Simulation summary

Task: estimate the HSE06 hybrid DFT result for ZrCoNiSi2 (I-4m2) (+2% uniaxial strain along [001], other dimensions held).
Answer: magnetization M 0.3 μB/atom

Task: estimate the MS1 result for Ni7Ge (Fm-3m) (+3.6% biaxial strain in the (001) plane).
Answer: magnetization M 0.5 μB/atom

Task: estimate the r2SCAN+rVV10 result for cubic MnCo7 (#225).
Answer: magnetization M 2.0 μB/atom

Task: estimate the BLYP result for rhombohedral MnZrO3 (#148).
Answer: magnetization M 0.0 μB/atom

Q: What does r2SCAN+SOC give for rhombohedral GdYIr3Ga (#160) (pressure: 12 GPa)?
A: The magnetization M is 1.2 μB/atom.

Task: estimate the TASK result for TaCoSn (F-43m) (on the lattice of VCoSn).
Answer: magnetization M 0.0 μB/atom

Task: estimate the DFT-LDA result for rhombohedral CrIr3 (#166).
Answer: magnetization M 0.3 μB/atom

Task: estimate the r2SCAN meta-GGA result for rhombohedral CaReF6 (#166) (fixed SrReF6 cell).
Answer: magnetization M 0.4 μB/atom